DFT results

compound & system & functional & remark & formation energy with Fermi level in mid gap [eV] & most stable charge with Fermi level in mid gap [e] & formation energy with Fermi level at valence band top (charge +1) [eV] & formation energy with Fermi level at valence band top (charge -1) [eV] \\
\hline
polar orthorhombic zirconia & H replacing O, on the 4a site with 3 Zr + 1 O neighbours at a mean 2.23 Å, with the pure elements as reservoirs & HSE & not checked against measurements & 3.63 & 1 & 0.86 & 10.68 \\